{"compound": "ScZrOs2", "space_group": "Fm-3m", "method": "phonons alone in PBEsol, at 300 K", "300 K mean free path of conduction electrons [nm]": 22.3}
{"compound": "titanium tin phosphide Ti6Sn2P", "space_group": "P-62m", "method": "the Boltzmann equation for a metal (on r2SCAN's electron-phonon coupling, with PBEsol's spin-orbit correction)", "300 K mean free path of conduction electrons [nm]": 4.0, "phonon-limited electrical resistivity at room temperature [μΩ-cm]": 64.04, "r2SCAN resistivity of a square wire of width 8 nm at room temperature, including any spin-orbit correction [μΩ-cm]": 35.9, "Drude momentum relaxation time of electrons at room temperature in r2SCAN, with any spin-orbit coupling correction included [fs]": 13.5, "ratio of worst-direction to best-direction resistivity in r2SCAN, after any SOC correction": 4.88, "minimum over directions of the phonon-limited resistivity ρ at room temperature (r2SCAN, with SOC correction if any) [μΩ-cm]": 30.09}
{"compound": "Ti6Si2B", "space_group": "P-62m", "method": "phonons alone in PBEsol, at 300 K", "300 K mean free path of conduction electrons [nm]": 6.1}
{"compound": "BaPd2In", "space_group": "Pmmn", "method": "phonons alone in PBEsol, at 300 K", "300 K mean free path of conduction electrons [nm]": 13.7}